Computed values

CaCo4P2 (space group P4_2/mnm, No. 136), substitutional zirconium on the calcium site (ZrCa), 1 in 4 | r²SCAN | unit-cell parameter a: 6.984 Å | c: 3.475 Å | mean distance between the dopant and its 20 nearest neighbours: 2.990 Å | per-atom volume change ΔV/V0: -1.214 %
VIr3In2 (space group P4/mmm, No. 123) | PBEsol | unit-cell parameter a: 2.901 Å | c: 11.05 Å | ρ: 15.31 g/cm³ | average nearest-neighbour interatomic distance: 2.701 Å | minimum interatomic distance: 2.603 Å
VNbO4 (space group C2/c) | r²SCAN | unit-cell parameter a: 6.543 Å | length of lattice vector b: 10.24 Å | c: 4.856 Å
Au6Sn3Bi (space group Cmc2_1, No. 36) | PBEsol | unit-cell parameter a: 9.252 Å | length of lattice vector b: 10.75 Å | c: 8.951 Å | ρ: 13.03 g/cm³ | average nearest-neighbour interatomic distance: 2.779 Å | minimum interatomic distance: 2.761 Å
BaPd2S4 (space group P2_1/m, No. 11), substitutional iodine on the sulfur site (IS) (next to 1 S), 1 in 16 | r²SCAN | unit-cell parameter a: 6.790 Å | length of lattice vector b: 6.882 Å | c: 7.245 Å | average distance from the dopant atom to the nearest neighboring atom: 2.890 Å | per-atom volume change ΔV/V0: 2.442 %
Sc3HfC2Sb2 (space group P3m1, No. 156) | r²SCAN | unit-cell parameter a: 3.419 Å | c: 14.07 Å | ρ: 6.772 g/cm³ | average nearest-neighbour interatomic distance: 2.483 Å | minimum interatomic distance: 2.283 Å
ordered In0.25Ga0.75Se, substitutional germanium on the gallium site (GeGa) (site 3 of 3) in a sheet, 1 in 12 | r²SCAN | unit-cell parameter a: 3.856 Å | length of lattice vector b: 6.646 Å | vertical distance between the top and bottom atoms: 5.131 Å | mean distance between the dopant and its 4 nearest neighbours: 2.544 Å | relative variation of the area per atom: 0.634 %
CrIr5 (space group Amm2, No. 38) | r²SCAN | unit-cell parameter a: 4.316 Å | length of lattice vector b: 2.715 Å | c: 14.11 Å
sudovikovite (PtSe2), substitutional lutetium on the platinum site (LuPt), 1 in 9 | r2SCAN+D3(BJ) | unit-cell parameter a: 3.715 Å | c: 5.644 Å | mean distance between the dopant and its 6 nearest neighbours: 2.731 Å | per-atom volume change ΔV/V0: 6.394 %
CsNa2Bi (space group P-3m1, No. 164) | r²SCAN | unit-cell parameter a: 5.611 Å | c: 11.56 Å
Ti2ZrRh3 (space group P4/mmm, No. 123) | PBEsol | unit-cell parameter a: 3.004 Å | c: 10.19 Å | ρ: 8.950 g/cm³ | average nearest-neighbour interatomic distance: 2.650 Å | average distance from Rh to its 4 nearest neighbors: 2.606 Å
chalcopyrite AgInTe2, substitutional yttrium on the silver site (YAg), 1 in 8 | r²SCAN | unit-cell parameter a: 6.570 Å | c: 13.08 Å | mean distance between the dopant and its 4 nearest neighbours: 2.947 Å | per-atom volume change ΔV/V0: 3.510 %
SrNi5P2 (space group Immm, No. 71) | r²SCAN | unit-cell parameter a: 3.680 Å | length of lattice vector b: 6.444 Å | c: 9.169 Å | ρ: 6.767 g/cm³ | average nearest-neighbour interatomic distance: 2.302 Å | minimum interatomic distance: 2.164 Å
Ti5Ge2Bi (space group Fmmm) | r²SCAN | unit-cell parameter a: 9.555 Å | length of lattice vector b: 9.557 Å | c: 12.14 Å
Hf3S4Te2 (space group P3m1, No. 156), substitutional niobium on the hafnium site (NbHf) (site 2 of 3), 1 in 12 | r2SCAN+D3(BJ) | unit-cell parameter a: 3.713 Å | c: 18.62 Å | mean distance between the dopant and its 6 nearest neighbours: 2.530 Å | per-atom volume change ΔV/V0: -1.224 %
Ti2Ru3Ni2Al3 (space group P4mm, No. 99), substitutional platinum on the nickel site (PtNi) (next to 4 Al, 4 Ni, 2 Ru and 4 Ti), 1 in 8 | r²SCAN | unit-cell parameter a: 3.034 Å | c: 14.55 Å | mean distance between the dopant and its 14 nearest neighbours: 2.791 Å | per-atom volume change ΔV/V0: 0.884 %
ordered Ge2.5Si4.5C (space group Pm, No. 6), substitutional aluminum on the silicon site (AlSi) (site 4 of 9), 1 in 18 | r²SCAN | unit-cell parameter a: 6.465 Å | length of lattice vector b: 3.695 Å | c: 12.40 Å | mean distance between the dopant and its 4 nearest neighbours: 2.403 Å | per-atom volume change ΔV/V0: 0.590 %
PdNi7 (space group P4/mmm), Cu substituting for Ni (site 2 of 4), 14.3% Cu | PBEsol | unit-cell parameter a: 2.527 Å | c: 13.87 Å | mean distance between the dopant and its 12 nearest neighbours: 2.497 Å | per-atom volume change ΔV/V0: 0.901 %
Sn6GeSi9 (space group Cm), Pb substituting for Si (site 8 of 9), 1 in 27 | r²SCAN | unit-cell parameter a: 7.234 Å | length of lattice vector b: 4.177 Å | c: 27.49 Å | mean distance between the dopant and its 4 nearest neighbours: 2.701 Å | per-atom volume change ΔV/V0: 1.449 %
TaAu4 (space group C2/m), V substituting for Ta, 1 in 6 | PBEsol | unit-cell parameter a: 9.050 Å | length of lattice vector b: 4.113 Å | c: 6.398 Å | mean distance between the dopant and its 12 nearest neighbours: 2.865 Å | per-atom volume change ΔV/V0: -0.483 %
AgCu2TiS4 (space group I-42m, No. 121), substitutional antimony on the sulfur site (SbS), 1 in 16 | r²SCAN | unit-cell parameter a: 5.459 Å | c: 10.68 Å | mean distance between the dopant and its 4 nearest neighbours: 2.685 Å | per-atom volume change ΔV/V0: 0.901 %
MgNb3O8 (space group Cm, No. 8) | r²SCAN | unit-cell parameter a: 12.45 Å | length of lattice vector b: 3.940 Å | c: 6.762 Å | lattice angle β of the conventional cell: 106.7 °
L12 Pd3Fe | PBEsol | unit-cell parameter a: 3.827 Å | ρ: 11.11 g/cm³ | average nearest-neighbour interatomic distance: 2.706 Å | average distance from Pd to its 12 nearest neighbors: 2.706 Å [experiment: a = 3.854 Å (AuCu3 type, 298 K, ordered, long-time annealed, before hydrogen uptake, X-ray powder diffraction)]
SrMg3Cu8 (space group P3m1), Zn substituting for Cu (next to 6 Cu, 3 Mg and 3 Sr), 1 in 24 | r²SCAN | unit-cell parameter a: 5.042 Å | c: 8.386 Å | mean distance between the dopant and its 12 nearest neighbours: 2.828 Å | per-atom volume change ΔV/V0: 0.485 %